Simulation summary

1. HfNbCN (space group #156): PBE+SOC (remark: doubtful: it includes the strain energy of another functional's geometry) formation enthalpy -1.04 eV per atom
2. Ge2SbInTe5 (space group P3m1), P3m1 order with 30% unlike pairs: DFT-r2SCAN (remark: doubtful: it includes the strain energy of another functional's geometry) formation enthalpy -0.14 eV per atom
3. Ca2PbF6 (space group #164): DFT-PBE formation enthalpy -3.40 eV per atom
4. ScYN2 (space group #156): DFT-PBEsol formation enthalpy -1.79 eV per atom
5. VPBr (space group #187): DFT-PBE (remark: doubtful: it includes the strain energy of another functional's geometry) formation enthalpy -0.21 eV per atom
6. Ca2AgSn (space group #38): DFT-PBEsol formation enthalpy -0.49 eV per atom
7. MnS2 (space group #62): DFT (LDA) (remark: doubtful: it includes the strain energy of another functional's geometry) formation enthalpy -0.66 eV per atom [measured: MnS2 (Pa-3): formation enthalpy -53.5 kcal/mol, or -0.773 eV/atom (298 K)]
8. HgZn2Sn (space group #216): RPBE formation enthalpy 0.18 eV per atom
9. CoCuAl (space group #47): DFT-PBE (remark: doubtful: it includes the strain energy of another functional's geometry) formation enthalpy 0.26 eV per atom
10. Co7AuIn4 (space group #10): DFT (LDA) (remark: doubtful: it includes the strain energy of another functional's geometry) formation enthalpy 0.18 eV per atom
11. Pr2Mn4Co13 (space group #160): DFT-PBE formation enthalpy 0.02 eV per atom
12. YAlO3 (space group #167): DFT (LDA) formation enthalpy -3.78 eV per atom [measured: YAlO3 (perovskite, Pnma): formation enthalpy -3.7589 eV/atom (298 K)]